Computed values

Ge11Si5 (space group Cm), P substituting for Ge (site 8 of 11), 1 in 33; PET-MAD-S 1.6 (machine-learned potential); substitution energy E_sub: 0.33 eV
Nb2SrBa3O9 (space group P-3m1), point defect Sc_Nb, 1 out of 4; DFT-PBEsol; substitution energy E_sub: 3.67 eV